Formula, Symmetry, System, Method, Remark, Result
baddeleyite (zirconium dioxide), -, "zirconium-site gallium (Ga_Zr), net charge -1 e", HSE06, -, 7th shortest Ga–O interatomic distance 2.70 Å; spring constant along the line from gallium to the 7th closest oxygen atom -1.8 eV/Å²
zinc-blende Ge₀.₅Si₀.₅, -, "interstitial oxygen (Oᵢ), ordered structure, neutral charge state, defect concentration 1×10²⁰ cm⁻³", PBEsol (partly with r²SCAN force constants) + T-matrix and Boltzmann transport, "the same calculation in r2SCAN missed its lab check; from a small supercell, whose images affect the defect strongly; the real, disordered material conducts heat much less well; rough, as an atom is too loosely held to be harmonic", relative lowering of the 300 K lattice thermal conductivity 42 %; increase in thermal resistivity at 300 K 6.6 m K/kW
"Si(nPr)(OMe)3 adsorbed on Ru(0001), with a full layer of H in fcc hollows", -, "non-dissociative adsorption, θ = 0.63 nm⁻²", r²SCAN+rVV10, not checked against measurements, E_ads (negative for stable adsorption) -0.84 eV
indium gallium zinc oxide (ZnInGaO₄), R3m, "indium-site iron (Fe_In), ordered model, q = +2, spin moment 3 μB, without phonon-carrier scattering, n_def = 1×10²⁰ cm⁻³", PBEsol (partly with r²SCAN force constants) + T-matrix and Boltzmann transport, "the same calculation in r2SCAN missed its lab check on dopants that give free carriers; the defect's scattering is probably a little low; leaves out scattering by the defect's spin or reorientation; the change in the bonds probably reaches beyond the atoms calculated; the real, disordered material conducts heat much less well", average phonon-defect scattering rate at 0.5 THz due to force-constant changes only 0.064 ns⁻¹; average phonon-defect scattering rate at 1 THz due to force-constant changes only 0.86 ns⁻¹; average phonon-defect scattering rate at 1.5 THz due to force-constant changes only 4.5 ns⁻¹; average phonon-defect scattering rate at 2 THz due to force-constant changes only 29 ns⁻¹; average phonon-defect scattering rate at 3 THz due to force-constant changes only 43 ns⁻¹; average phonon-defect scattering rate at 4 THz due to force-constant changes only 88 ns⁻¹
Si-O bond breaking by H₃PO₄(aq) in SiO₂ modeled as a Si(OSiH₃)₂(OH)-OSiH₃ cluster, -, "associative pathway, 3 additional explicit waters, etchant concentration 1 mol/L", ωB97M-V/SMD//B3LYP-D4, this method missed its lab check; the change with temperature is unreliable, "Gibbs free energy barrier at 80 °C (largest rise from the reactants or any preceding minimum) 87.2 kJ/mol; log10 k (Eyring, per bond, k in s⁻¹, 80 °C, 1 M etchant) 0.0; Gibbs free energy barrier at 160 °C (largest rise from the reactants or any preceding minimum) 105.4 kJ/mol; log10 k (Eyring, per bond, k in s⁻¹, 160 °C, 1 M etchant) 0.2"
iridium (Ir), Fm3̄m, equitriaxial tensile stress state, RPBE, past the first instability in r2SCAN, "σ_hyd (tensile, mean linear strain 8%) 41.6 GPa; σ_hyd (tensile, mean linear strain 10%) 44.4 GPa; σ_hyd (tensile, mean linear strain 12%) 45.5 GPa; σ_hyd (tensile, mean linear strain 14%) 45.4 GPa; σ_hyd (tensile, mean linear strain 16%) 44.4 GPa"
silicon-I, -, "arsenic–fluorine defect pair (As_Si–Fᵢ), lowest-energy configuration for each charge state", DD-r²SCAN, -, "algebraically smallest eigenvalue of Pij, the elastic dipole tensor, in the 0 charge state (positive if the crystal expands) 5.6 eV; P2 (q = 0), elastic dipole tensor eigenvalue with P1 ≤ P2 ≤ P3 (positive for expansion) 6.2 eV; largest principal value of the elastic dipole tensor in charge state 0 (positive for lattice expansion) 6.2 eV"
polar orthorhombic (Pca21) ZrO2 with Si on 6.25% of the cation sites, -, "stress-free, one quasi-random Zr30Si2O64 cell, single domain, axis 1 the long one and 3 along the polarization as counted from fluorite", PBEsol, not checked against measurements, C44 72 GPa; C55 33 GPa; C66 85 GPa
bare AlN(10-10), -, "Cl atom (bonded to Si, and to Al of the surface; one of 2 alike) of intact adsorbed SiH2Cl2, coverage 1.08 per nm²", HSE06 ΔSCF on r²SCAN+rVV10 geometries, "its lab check passed, but had no case like this; at best metastable, as a reacted form is lower", binding energy Eb of the chlorine 2p3/2 level with respect to the vacuum level of the surface without adsorbates (calibrated to one measured line) 206.47 eV
α-cristobalite SiO₂(101) surface with 4.9 F atoms per nm², -, "C atom (bonded to 3 H and N; one of 2 alike) of intact adsorbed SiMe3(NMe2), adsorbed at a surface density of 0.61 × 10¹⁴ per cm²", r²SCAN ΔSCF on r²SCAN+rVV10 geometries, not checked against measurements, "shift in carbon 1s binding energy from its value for C bonded to 3 H and one N in N,N-dimethyltrimethylsilylamine vapour 0.79 eV; initial-state contribution to ΔEB(C 1s), referenced to the C site with one N and 3 H neighbors in (CH3)3SiN(CH3)2(g) 1.57 eV; final-state (relaxation) part of the C 1s binding-energy shift vs C bound to 3 H and one N in gaseous (dimethylamino)trimethylsilane -0.78 eV"
the aqueous reaction H2O2 + Zn(OH)(OSn(OH)3)(H2O)2 → Zn(OH)(OOH)(H2O)2 + Sn(OH)4, -, "undissociated molecules at 1 mol/L in pure water, no explicit solvent", LC-ωPBE-D3(BJ)/SMD//B3LYP-D4, checked against only a few measurements, ΔG at 25 °C 4.1 kJ/mol
oxygen-vacancy–hydrogen complex near the interface of an amorphous SiO₂ film on amorphous InGaZnO₄, -, "z = 1.3 Å into amorphous InGaZnO₄, with z = 0 at interface 1", HSE06, one site in one model; the passivant doesn't stay bonded at the defect; includes a wider rearrangement of the stack; not checked against measurements, "H binding energy at fixed charge state q = +1 (free-atom reference, positive = bound) 3.58 eV"
step N₂H₄* + Br* → NH₂NH* + HBr* on Mo(110) with a preadsorbed Br coverage of 5.3 nm⁻², -, periodic surface cell of 1.12 square nanometres, rev-vdW-DF2, "not checked against measurements; the layer rearranges into a higher form than its reference, and a lower one may exist", ΔrE for separately adsorbed species 1.04 eV
carbon (C), Fd3̄m, "C primary knock-on atom (PKA), struck atom bonded to 4 C, 27.1 eV transferred, single event, 184 atoms per cell, 0 K, initial momentum along [-0.04 -0.73 1], 35° off the direction to a bonded atom, C lying 2.5 Å downrange at a lateral offset of 0.4 Å", HSE06 on r²SCAN geometries, not checked against measurements, stored defect energy after relaxation 7.44 eV
Sn at the Σ5 (210)[001] symmetric tilt grain boundary in fcc Rh, -, "substituting for Rh, 6.19 solute atoms per nm²", LAK + Landauer transport, the same calculation in r2SCAN missed its lab check on pure metals' clean boundaries; may not be converged, "ΔRA relative to the clean boundary 0.336 fΩ m²; resistance–area product (RA) 0.637 fΩ m²; electron reflection coefficient R (mean) 60.2 %; area-normalised Landauer conductance, G/A 0.9449 ×10¹⁵ S/m²"
alpha-aluminum, -, tungsten at a substitutional site (W_Al), r2SCAN, the same calculation in PBEsol missed its lab check, "one third of the trace of the isotropic elastic dipole tensor, Tr(P)/3 (positive if the defect expands the lattice) -1.7 eV"